First-principles data

r2SCAN+rVV10 predicts that C22H18 in P-1, no. 2 has a me* (DOS) of 2.5 mₑ, an effective density of states in the conduction band at 300 K of 1e+20 cm⁻³, an energy offset of the second conduction band from the first of 0.63 eV, a hole effective mass of 7.3 mₑ, a mdh* of 9.7 mₑ and a Nv at 300 K of 7.5e+20 cm⁻³. r2SCAN+rVV10 gives Fr2 I4 Se1 in I4/mmm, no. 139 a distance to the convex hull of 64 meV per atom, a ρ_calc of 4.72 g/cm^3 and a formation energy with SOC of -0.958 eV atom⁻¹. DFT-r2SCAN predicts that radium rhenium fluoride (RaReF6) in R-3m, no. 166 has an effective mass of conduction electrons within the a–b plane of 15 mₑ and a c-axis electron effective mass of 16 mₑ. r2SCAN+rVV10 predicts that nickel iridium selenide (Ni5IrSe12) in C2/m, no. 12 has a formation enthalpy of -0.34 eV atom⁻¹. DFT-r2SCAN gives scandium tungsten cobalt boride (Sc2WCo5B2) in P4/mbm, no. 127 an average QTAIM charge of Sc of 1.56 e, an average QTAIM charge of W of 0.30 e, an average QTAIM charge of Co of -0.46 e and an average QTAIM charge of B of -0.57 e. DFT-r2SCAN predicts that sodium palladium hydride (Na3PdH4) in Pmn21, no. 31 has a ⟨V_Bader⟩(Na) of 10.1 Å3, a ⟨V_Bader⟩(Pd) of 30.2 Å3 and a ⟨V_Bader⟩(H) of 11.0 Å3. r2SCAN+rVV10 predicts that Ta3Te4Se2 in C2/m has a lightness in the CIE L*a*b* color space of 69, an a* (CIELAB colour) of -2, a b* (CIELAB color) of 6 and a C*ab of 6. DFT-r2SCAN gives yttrium titanium carbide (YTiC2) in P63/mmc, no. 194 an Y 4d electron count per atom (filled states) of 2.0, a mean energy of the filled yttrium 4d states measured from the Fermi level of -2.86 eV, a Ti 3d electron count per atom (filled states) of 2.7, a mean energy of the filled titanium 3d states measured from the Fermi level of -2.63 eV, a C 2p electron count per atom (filled states) of 3.3 and a mean energy of the filled carbon 2p states measured from the Fermi level of -3.71 eV. DFT-r2SCAN predicts that tantalum(V) oxide (Ta2O5) in Pbam, no. 55 has an elastic stiffness C44 of 30.2 GPa, an elastic stiffness C55 of 7.1 GPa and an elastic stiffness C66 of 31.8 GPa. DFT-r2SCAN gives tantalum molybdenum silicide (Ta2MoSi2) in P4/mbm, no. 127 a ⟨V_Bader⟩(Ta) of 14.3 Å3, a ⟨V_Bader⟩(Mo) of 16.7 Å3 and a ⟨V_Bader⟩(Si) of 15.3 Å3. DFT-r2SCAN gives Zr2Ni2Sn in Cmmm a bare intraband plasma frequency ħω_p of 4.30 eV, a lowest principal unscreened plasma frequency of 2.69 eV, an energy of the lowest plasmon mode of 16.05 eV, an absorptance averaged over the solar spectrum in the opaque limit of 44 %, a luminous transmittance T_lum for a 10 nm thin film of 21 % and a width of the hyperbolic frequency range of 0.00 eV. r2SCAN+rVV10 gives In2Ga3Bi2 intermetallic in C2/m, no. 12 an In 5s electron count per atom (filled states) of 1.3, a mean energy of the filled indium 5s states measured from the Fermi level of -4.62 eV, an In 5p electron count per atom (filled states) of 1.7, a Ga 4s electron count per atom (filled states) of 1.2, a mean energy of the filled gallium 4s states measured from the Fermi level of -5.76 eV and a Ga 4p electron count per atom (filled states) of 1.9. DFT-r2SCAN predicts that Li2Sc2TiS6 in C2/m has an electron effective mass along the a axis of 0.86 mₑ, an effective mass of electrons along the crystallographic b axis of 0.88 mₑ and a me* (⊥ ab) of 1.6 mₑ. DFT-HSE06 predicts that H2 O5 Pa2 Rb3 in I4/mmm, no. 139 has a calculated single-spin-channel band gap of 5.36 eV. DFT-r2SCAN gives TiV5Mo6 intermetallic in Immm, no. 71 a ⟨V_Bader⟩(Ti) of 9.9 Å3, a ⟨V_Bader⟩(V) of 10.9 Å3 and a ⟨V_Bader⟩(Mo) of 18.2 Å3. DFT-r2SCAN predicts that Y2ScZn3 intermetallic in P-3m1, no. 164 has an ωp of 3.91 eV, a root-mean-square Fermi velocity of 4.02 ×10⁵ m/s, a resistivity–mean free path product (ρλ) of 13.7 ×10⁻¹⁶ Ω m², a minimum plasma frequency of 3.86 eV, an ωp,max of 3.93 eV and a resistivity–mean free path product along the best axis of 13.6 ×10⁻¹⁶ Ω m². DFT-r2SCAN gives chromium cobalt carbide (Cr2CoC) in Pnma, no. 62 a rigidity modulus of 119 GPa, a modulus of elasticity of 291 GPa, a Poisson's ratio of 0.22, a ρ_calc of 7.26 g/cm^3, a bulk modulus of 174 GPa and a universal anisotropy index (5G_V/GR + KV/KR − 6) of 0.39. r2SCAN+SOC gives V4Co5As5 in I-4 an Eg (r2SCAN+SOC) of 0.90 eV. r2SCAN+rVV10 predicts that rubidium yttrium zirconium selenide (Rb2Y2ZrSe6) in C2/m, no. 12 has a b-axis hole effective mass of 0.46 mₑ, a m*h,a of 0.47 mₑ and a hole effective mass mh* normal to the (001) plane of 13 mₑ. r2SCAN+rVV10 predicts that barium lanthanum selenide (BaLa4Se5) in C2/m, no. 12 has a La–Se nearest-neighbor distance of 3.02 Å and a Ba–Se nearest-neighbor distance of 3.16 Å. DFT-r2SCAN predicts that V3Cr3Mn2 in Pmmm has an ωp of 4.09 eV, a root-mean-square Fermi velocity of 4.15 ×10⁵ m/s, a resistivity–mean free path product (ρλ) of 13.5 ×10⁻¹⁶ Ω m², a minimum plasma frequency of 3.66 eV, an ωp,max of 4.77 eV and a resistivity–mean free path product along the best axis of 10.4 ×10⁻¹⁶ Ω m². r2SCAN+rVV10 predicts that Ge2 Na4 Pb1 Se6 in C2, no. 5 has a formation enthalpy of -0.93 eV atom⁻¹. DFT-r2SCAN gives the Mössbauer signal from 99Ru nuclei in lanthanum nickel ruthenium arsenide (LaNiRuAs2) in P4/nmm, no. 129 an isomeric shift of ruthenium referred to Ru metal of -0.58 mm/s, a Ru quadrupole coupling constant of -0.04 mm/s, a principal component of the electric field gradient at the ruthenium site of -0.48 ×10²¹ V/m² and an asymmetry parameter η of the Ru EFG tensor of 0.00. DFT-r2SCAN gives Mg2PdAl6 in P-3m1 a lightness in the CIE L*a*b* color space of 87, an a* (CIELAB colour) of 3, a b* (CIELAB color) of -2 and a C*ab of 4.